DFT results

Within r²SCAN0, In2AlPAs2 (Cm, no. 8) is found to have a theoretical VBM–CBM gap of 2.07 eV.

Within PBEsol, KNa2Au3P2 (R-3m, no. 166) is found to have a C33 of 70.51 GPa, a C44 of 16.44 GPa, a Poisson's ratio ν_H in the Hill approximation of 0.327, a polycrystalline P-wave velocity of 2.839 km/s, a polycrystalline transverse sound velocity of 1.440 km/s and an elastic Debye temperature θ_D of 169.6 K.

Within r2SCAN, LiBa2AgAs2 (P-6m2, no. 187) is found to have an orientationally averaged effective hole mass (harmonic average) of 0.137 m_0.

Within HSE06, VPd3Cu2 (P4/mmm, no. 123) is found to have a DOS near E_F (about ±0.2 eV) of 0.547 states/eV per atom.

Within PBEsol, RbCa2TaO5 (Immm) is found to have a theoretical lowest direct band-gap energy E_dir of 3.319 eV.

ZnTl2SnAs4 (I-42m, no. 121) was studied in PBEsol, where its C44 equals 33.95 GPa, its Poisson's ratio ν_H in the Hill approximation equals 0.296, its polycrystalline P-wave velocity equals 3.577 km/s, its polycrystalline transverse sound velocity equals 1.926 km/s and its elastic Debye temperature θ_D equals 212.0 K.

Within rev-vdW-DF2, Ir2As2TeSe (P2_1, no. 4) (remark: doubtful) is found to have a m_e* of 0.34 m_0.

Within PET-OMAD-S (machine-learned potential), Hf3NbCN3 (Pmm2) is found to have an enthalpy of formation of -1.60 eV/atom.

Sr2Ca2Pb2P2BiSb (Cm, no. 8) was studied in r2SCAN, where its m_e* equals 0.38 m_0.

rocksalt indium monoselenide (biaxially strained by +0.75% in the (001) plane) was studied in r2SCAN, where its theoretical VBM–CBM gap equals 0.00 eV. As measured, unstrained InSe (phase not stated) has a band gap of 1.23 eV (single crystal, 298 K, indirect).

CaHgO2 (R-3m) was studied in HSE06, where its cell volume per atom equals 17.6 A^3/atom.

AgCu3 (Cmmm, no. 65) was studied in HSE06, where its DOS near E_F (about ±0.2 eV) equals 0.239 states/eV per atom and its average v_F equals 13.30 10⁵ m/s.

Within PET-OMat-S (machine-learned potential), Li3CuCl4 (I-42m, no. 121) is found to have an arithmetic mean of the Voigt and Reuss shear moduli of 9.46 GPa, an E_Hill of 25.60 GPa, a C11 of 36.15 GPa, a C12 of 25.51 GPa, a C13 of 25.51 GPa and a C33 of 36.55 GPa.

Al4CO4 (Cmc21) (+2% uniaxial strain along [010], other dimensions held) was studied in r²SCAN+D3(BJ)-ATM (remark: without LO-TO splitting), where its maximum zone-center phonon frequency (no LO-TO splitting) equals 908 cm⁻¹.

Within PBEsol, Pb5Se4Te (R-3m) (-2% biaxial strain in the (0001) plane) is found to have a total energy per atom referenced to zero strain of 5.369 meV/atom and an average of the two in-plane principal stresses (tension taken as positive) of -1.488 GPa.

Within GAM, CoSb2-type iridium pernitride (+1.5% strain along the [100] axis, no transverse cell relaxation) is found to have a total energy per atom referenced to zero strain of 3.524 meV/atom and a σ_uniaxial (tensile > 0) of 8.333 GPa.